Simulation summary

formula	symmetry	theory	remark	result
orthorhombic strontium pyroniobate	Cmc2<sub>1</sub>, No. 36	r²SCAN	signs depend on the cell's orientation	second-order non-linear optical coefficient d33 6.53 pm/V; second-order non-linear optical coefficient d31 4.26 pm/V; second-order non-linear optical coefficient d32 0.39 pm/V
monoclinic ordered SnSe<sub>0.25</sub>S<sub>0.75</sub>	Pm, No. 6	r²SCAN	signs depend on the cell's orientation	second-order non-linear optical coefficient d33 -15.2 pm/V; second-order non-linear optical coefficient d12 12.4 pm/V; second-order non-linear optical coefficient d11 6.66 pm/V; second-order non-linear optical coefficient d32 6.30 pm/V; second-order non-linear optical coefficient d31 2.06 pm/V; second-order non-linear optical coefficient d13 0.94 pm/V